TaFePtPd [I-4m2] / mBEEF / formation energy -0.5 eV atom⁻¹
Hg2Cd2STe3 [R3m] / r2SCAN / formation energy -0.4 eV atom⁻¹
PdRuYLa [F-43m] / r2SCAN / formation energy -0.5 eV atom⁻¹
Al5Nb [Cm] / GAM / formation energy -0.2 eV atom⁻¹
In4PdNi3 [Im-3m] / r2SCAN / formation energy -0.2 eV atom⁻¹
AgCu2 [P-3m1] / PBEsol / formation energy 0.1 eV atom⁻¹
Ta2ZnS6 [P42/mnm] / PBEsol / formation energy -0.8 eV atom⁻¹
CaRu2Ga3 [P6/mmm] / LDA / formation energy -0.4 eV atom⁻¹